Simulation summary

crystal, case, functional, remark, stable charge across the gap of amorphous InGaZnO4 [e]
"O-vacancy defect with 2 added H near the interface of amorphous SiO2 on amorphous InGaZnO4, model 2", 2.3 Å into the amorphous InGaZnO4 from interface 1, HISS, one site in one model; shallow levels aren't counted; the passivant doesn't stay bonded at the defect; the defect moves or rebonds away from this site; its depth differs with its charge, 4